DFT results

- InGaZnO4 (amorphous, quench rate = 270 K/ps), O atom (bonded to 3 In and 1 Zn; 3.74 Å from the defect) at interstitial H (charge -1; as a hydroxyl; nearest metals In at 2.7 Å, In at 2.8 Å, Ga at 3.2 Å, In at 3.5 Å and Zn at 3.5 Å): HSE06 on r2SCAN geometries (remark: such values missed their lab check; a learned potential made the glass; it may ionize in a larger cell; metals trap two of the electrons, and in HSE06 such forms are almost never as stable as charge +1) quadrupole coupling C_Q of ¹⁷O 3.37 MHz